First-principles data

compound	space group	case	functional	remark	theoretical bandgap [eV]	experiment
Au4Al5	P-1	-	HSE12s+SOC	-	0.00	-
C6H3I3	P2_12_12_1	at a pressure of 1.5 GPa	HSE06+D3	-	3.95	-
zinc(II) chloride	Pnnm	-	LDA	-	3.00	-
Cu2SiSe4	I-42m	+1.6% biaxial strain in the (110) plane	PBEsol+DMFT	-	0.00	-
Hg4Te2SSe	Cm	on the lattice of Cd4Te2SSe	PBEsol	-	0.00	-
niobium tetratelluride	P4/mcc	+1.5% (100) biaxial strain	PBEsol	-	0.00	unstrained NbTe4 (P4/mcc): band gap 0 eV (metallic, no gap)
2H-copper aluminum dioxide	-	+2.4% [11-20] uniaxial strain	GW (G0W0@PBEsol)	-	3.05	-
TaFeN4	P21212	on the lattice of FeRuN4	PBEsol	-	0.00	-
MnNi5Ga4	P4/mmm	at a pressure of 10 GPa	PBEsol+SOC	-	0.00	-
WGeSi2O8	P3	-	optB88-vdW	-	0.00	-
Co6PtNi	Pmm2	-	LDA	-	0.00	-
HfSeHBr	R3m	-	evGW0@r2SCAN	-	3.27	-
Ca6SnSiO2	P4/mmm	+2.4% biaxial strain in the (110) plane, other dimensions held	SOGGA11	-	0.35	-
RbCdInI4Br2	C2	+1.5% (001) biaxial strain	HSE06	-	2.92	-
C8H26Al2N4	P-1	at a pressure of 1.5 GPa	HSE06+D3	-	5.03	-
alpha-caesium lead bromide	-	-	LDA	-	1.39	-
Pd5Ag2As	I4/mmm	-2.25% (110) biaxial strain, out-of-plane dimension fixed	PBEsol	-	0.00	-
Sr2SiGeH12	R-3m	-1.2% (0001) biaxial strain	GLLB-SC	-	3.21	-
In6N4PAs	P3m1	-1% (0001) biaxial strain	HSE06	-	0.00	-
Ti3C	Pnma	-	r2SCAN	-	0.00	-
MgVN2	R-3m	spin-polarized, FM	LDA	-	0.00	-
Y3Pd2In3	P-62m	-0.8% (0001) biaxial strain	HSEsol	-	0.00	-
ZrV2SnSe8	P-3m1	ISPIN = 1	r2SCAN-L	-	0.00	-
Ti3VS6	R-3	-	HSE06	-	0.00	V0.3333TiS2 (alloy): band gap 0 eV (a metal, no gap)
HfRh5	Cmmm	+0.5% (001) biaxial strain	HSE06	-	0.00	-
BeMgHgSe3	Cm	-	HSE06	-	2.14	-
pyrochlore yttrium ruthenate	-	-3% (001) biaxial strain	optPBE-vdW	-	0.00	-
CaLaCo4As4	P4/mmm	-	r2SCAN	-	0.00	-
InGa3Al2N6	R3	-2% (11-20) biaxial strain	r2SCAN	-	2.56	-
Mg3Hg4Se7	R3m	R3m-type order, 14% pairs of dissimilar atoms	r2SCAN	doubtful: the gap is so narrow that the bands may be crossed or inverted	0.11	-
MgCu2SnS4	P-42m	-	HSE06	-	1.39	MgCu2SnS4 (I-42m): band gap 1.6 eV
HgZn3S4	P3m1	-	evGW0@r2SCAN	-	2.04	-